compound & case & method & remark & result \\
\hline
amorphous In-Ga-Zn oxide (In:Ga:Zn = 3:2:1) & O atom (bonded to 3 In and 1 Ga; 3.66 Å from the defect) at an O vacancy (charge +2; the missing O was bonded to 4 In; nearest metals In at 2.4 Å, In at 2.4 Å, In at 2.6 Å, In at 2.7 Å and Ga at 3.3 Å) & HSE06 on r²SCAN geometries & such values missed their lab check; a learned potential made the glass; includes a lasting rearrangement of the glass & ¹⁷O QCC (C_Q) -2.67 MHz \\
interstitial O defect in the near-interface region of a HfO$_2$/SiO$_2$/Si$_{0.5}$Ge$_{0.5}$(001) stack with the Si$_{0.5}$Ge$_{0.5}$ strained to match Si & 0.8 Å into the amorphous SiO2 from interface 1, the upper (001) face of Si0.5Ge0.5 against SiO2, bonded to 2 Si at charge 0, bonded to 2 Si at charge -2, Fermi level at the VBM of Si0.5Ge0.5, against O2 molecules & hybrid DFT (HSE06) & one site in one model; its rebonding leaves an atom further out short of a bond; not converged with the cell's size; not checked against measurements & defect formation energy E$_f$ for q = 0 -2.25 eV; defect formation energy E$_f$ for q = -1 -1.70 eV \\
gaseous GaMe2(OCH2CF3) & name: dimethyl(2,2,2-trifluoroethoxo)gallium & G0W0@ωB97X-D3(BJ)//ωB97X-D3(BJ) & not checked against measurements & BE of occupied level 2 (levels counted from the highest, degeneracies grouped) 10.8 eV; BE of occupied level 3 (levels counted from the highest, degeneracies grouped) 11.0 eV; BE of occupied level 4 (levels counted from the highest, degeneracies grouped) 13.1 eV; BE of occupied level 5 (levels counted from the highest, degeneracies grouped) 14.2 eV; BE of occupied level 6 (levels counted from the highest, degeneracies grouped) 14.3 eV; BE of occupied level 7 (levels counted from the highest, degeneracies grouped) 14.4 eV \\
tungsten-doped rutile GeO$_2$ (P42/mnm), 2.08% Ge-site substitution, 7.5×10²⁰ cm⁻³ & periodic neutral doping, host r2SCAN lattice, site symmetry 2/m 2/m 2/m, without spin-orbit coupling & TASK on r²SCAN geometries & not checked against measurements; another form is close in energy, and other methods may prefer it & mean energy of the lowest W d resonance in the minority spin channel of the conduction band relative to the VBM 5.03 eV; lower band edge of the lowest minority-channel W d resonance in the conduction band with respect to the VBM 4.91 eV; maximum energy of the lowest minority-spin W d-like conduction-band resonance above E$_{VBM}$ 5.15 eV; fractional occupation of the lowest minority-spin W d level in the CB 0.0 %; W contribution to the lowest W d level in the conduction band, minority-spin channel 56 % \\
N on O's site near the interface of amorphous Al2O3 on amorphous InGaZn4O7 & 1.0 Å into the amorphous InGaZn4O7 from interface 1, at a site bonded to 1 Al + 2 Ga + 1 Zn & hybrid DFT (HSE06) & one site in one model; a nearby site is lower; a lower state of another sort isn't counted; includes a wider rearrangement of the stack; not converged with the cell's size; an unsure charge correction; this method missed its lab check & effective U for charge state +4 -0.45 eV \\
HfO$_2$ (polar orthorhombic Pca2₁) doped with Ba on 6.25% of the cation sublattice and charge-balanced by vacancies on 3.12% of O sites & (111) film, biaxial strain ε = +2%, one Hf$_{30}$Ba$_2$O$_{62}$ quasirandom cell, lowest-lying unconstrained +P to −P path found, 32 f.u. & r²SCAN+rVV10 & not checked against measurements & polarization reversal barrier 48.3 meV per formula unit \\
aqueous Si-Ge scission with OH⁻ as the etching species (SiH$_2$(GeH$_3$)-GeH$_3$ cluster for SiGe) & 1 M etchant, 2 more waters treated explicitly, associative channel & B3LYP-D4/C-PCM & this method missed its lab check; ωB97M-V's barriers for Ge and SiGe are far above those from measured etch rates & Gibbs free energy increase at 25 °C between the two points that define the ωB97M-V barrier 50.2 kJ/mol \\
near-interface V_O plus H for Al$_2$O$_3$ on In-terminated InAs(001) & 0.4 Å into the amorphous Al2O3 from interface 1, the upper cation-terminated (001) face of InAs against Al2O3 & hybrid DFT (HSE06) & one site in one model; one charge is only metastable; includes a wider rearrangement of the stack; this method missed its lab check & ε(+1/0) − E$_{VBM}$, InAs 1.42 eV; ε(+1/-1) − E$_{VBM}$, InAs 1.23 eV \\
Si(100)-(2×1) with one Si–OH and one Si–H on every dimer (same-side OH ordering along the row) & reaction O-H* + O-InMe2* → (O)2InMe* + CH4 (later ligand exchange; following O-H* + InMe3 → O-InMe2* + CH4; the grafted In is bonded to one O and one OH of the surface), simulation box cross-sectional area: 1.18 nm2 & HSE06-D3(BJ)//r²SCAN+rVV10 with a CCSD(T) cluster correction & r2SCAN+rVV10 missed its lab check on barriers & activation energy 1.30 eV; backward activation energy from the adsorbed product complex 1.47 eV \\
post-reaction complex for the gas-phase ligand metathesis Rh(CH$_2$CHCH$_2$)$_3$ + TiCl$_4$ → Rh(CH$_2$CHCH$_2$)$_2$Cl + Ti(CH$_2$CHCH$_2$)Cl$_3$ & total electron spin 0 & ωB97X-D3(BJ) & - & Ti–C distance (bond formed in the reaction) 2.10 Å; Mayer bond order (MBO) of the Ti–C bond created during the reaction 1.67 \\
amorphous Si$_3$N$_4$ with NH$_2$ and NH surface densities of 4.3 and 4.3 nm⁻² & etch step (*N)2SiF2 + HF(g) + HF(g) → (*N)SiF3 + *NH + HF(g) (HF breaking the Si-N back bond, with a second HF as the proton's relay; once the site has reacted with 1 HF), Si site with initial bond lengths Si-F 1.59, 1.61 Å and Si-N 1.73, 1.75 Å, breaking the 1.73 Å bond, 1.16 nm² cell & rev-vdW-DF2//r²SCAN+rVV10 & not checked against measurements; its edge-sharing tetrahedra may be unusually reactive; one patch of a glass that a learned potential made; one site of one small amorphous model; the surface is metastable, as it has a lower form & overall reaction energy (isolated reactants to isolated products) -0.05 eV; E(adsorbed products) − E(separated reactants) -0.80 eV \\
clean GaN(10$\bar{1}$0) slab & Al atom (in C4H10AlO; bonded to O and C, and to 2 N and Ga of the surface) of reacted AlMe2(OiPr) (split into C4H10AlO (on Ga and N) and CH3 (on Ga)), θ = 1.01 nm⁻² & HSE06 ΔSCF on r²SCAN+rVV10 geometries & its lab check passed, but had no case like this; its calibration, in a metal, may not carry over; other products may be lower & Al 2p3/2 BE (vs. E$_{vac}$ of the adsorbate-free surface, one-point calibration to experiment) 78.83 eV \\
antipolar orthorhombic (Pbca) HfO2 with Sc on 12.5% of the cation sites and compensating vacancies on 3.12% of the O sites & clamped to the polar phase's (001) plane at +2% biaxial strain, in its own lowest orientation, one quasi-random Hf28Sc4O62 cell & DFT (LDA) & not checked against measurements & shortest lattice parameter of the pseudocubic cell 4.887 Å; middle pseudocubic lattice parameter 5.086 Å; pseudocubic long-axis length 5.257 Å \\
Hf-O bond breaking by H$_2$O$_2$(aq), without O-O scission, in HfO$_2$ modeled as a Hf(OH)F$_2$-OHf(OH)$_3$ cluster & 3 additional explicit waters, etchant concentration 1 mol/L, via initial coordination of the entering group to the metal & ωB97M-V/SMD//B3LYP-D4 & this method missed its lab check; the change with temperature is unreliable; the metal has fewer neighbors than in many solids, so may react far more easily than its film; the metal may hold too few waters; ωB97M-V's barriers on metals are below measured ones; forms with a further bridge, which can be much lower, were left out & activation free energy at 80 °C (largest rise from the reactants or any earlier minimum) 67.8 kJ/mol; log10(k$_{Eyring}$/s⁻¹) per bond at 80 °C with 1 mol/L etchant 2.8 \\
MoH2Cp2 adsorbed on Mo(110) precovered with 11.4 H per nm² & slab area 1.75 × 10⁻¹⁴ cm² per cell & optB88-vdW//rev-vdW-DF2 & the same calculation in rev-vdW-DF2 missed its lab check on clean surfaces; an adsorbate's ring lies on the surface, and has nearly left its metal; an adsorbed state may be short-lived; it may split as it lands & coverage-induced change in adsorption energy from the clean surface (positive if weaker) 1.07 eV \\
a Ga vacancy with added H near the interface of Si3N4 on the polar faces of Al0.25Ga0.75N & 3.2 Å into the Al0.25Ga0.75N from interface 1, the metal face, (0001), of Al0.25Ga0.75N against Si3N4 & DFT (r2SCAN) & one site in one model; a broken-symmetry spin state; not checked against measurements & binding energy of H relative to a free H atom (positive if bound), charge state +1 before and after binding 3.72 eV \\